Simulation summary

Compound  Symmetry  Functional  Remark  Calculated bandgap [eV]  lab value
Pb₄(BO₃)₂(SO₄)  P2₁/c, no. 14  BLYP  it relaxed far from the starting structure  3.0  band gap = 4.03 eV (monoclinic)